DFT (r2SCAN) run on orthorhombic Rh5Sc2Si (Pbam, #55) finished: plasma energy ħω_p = 3.31 eV, RMS Fermi velocity = 3.51 ×10⁵ m/s, ρλ = 16.8 ×10⁻¹⁶ Ω m², lowest plasma frequency ω_p = 2.73 eV, largest principal value of ω_p = 3.62 eV, electrical resistivity times electron mean free path (ρ·λ) for transport along the best axis = 13.7 ×10⁻¹⁶ Ω m²
DFT (r2SCAN) run on tetragonal HfMgZr6 (P4/mmm, #123) finished: Bader volume averaged over Mg sites = 7.0 Å3, Bader volume averaged over Hf sites = 25.5 Å3, Bader volume averaged over Zr sites = 25.1 Å3
DFT (r2SCAN) run on tetragonal HfP2Pd7 (I4/mmm, #139) finished: Hf 5d electron count per atom (filled states) = 2.7, occupied Hf 5d band centre relative to E_F = -3.73 eV, Pd 4d electron count per atom (filled states) = 9.2, occupied Pd 4d band centre relative to E_F = -3.82 eV, P 3p electron count per atom (filled states) = 3.6, occupied P 3p band centre relative to E_F = -5.37 eV
r2SCAN+rVV10 run on monoclinic C12H16N2O6S2 (P21/c, #14) finished: conduction-band effective mass = 2.70 m_e
r2SCAN+rVV10 run on trigonal Ba3SSe2 (P-3m1, #164) finished: calculated min. direct gap = 2.51 eV
r2SCAN+rVV10 run on tetragonal HgK2SnTe4 (I-42m, #121) finished: V_zz(K) = 1.22 ×10²¹ V/m², EFG asymmetry parameter η at the K site = 0.32, magnitude of e²qQ/h at the K site = 1.77 MHz, highest ν_NQR(K) = 0.901 MHz, V_zz(Sn) = -1.06 ×10²¹ V/m², EFG asymmetry parameter η at the Sn site = 0.00
r2SCAN shifted to the HSE06 gap run on orthorhombic BaLiMoN3 (Cmcm, #63) finished: zero-frequency electronic refractive index = 2.82, high-frequency relative permittivity = 7.98, real refractive index (589 nm) = 3.21, long-wavelength birefringence = 0.391, optical anisotropy Δn (589 nm) = 0.520, direct-transition absorption onset at α = 1 × 10⁴ cm⁻¹ = 1.69 eV
DFT (r2SCAN) run on tetragonal Ge3SrZn4 (P4/mmm, #123) finished: stiffness coefficient c11 = 97.0 GPa, stiffness coefficient c12 = 49.9 GPa, stiffness coefficient c13 = 52.6 GPa, stiffness coefficient c33 = 103 GPa, stiffness coefficient c44 = 44.9 GPa, stiffness coefficient c66 = 28.6 GPa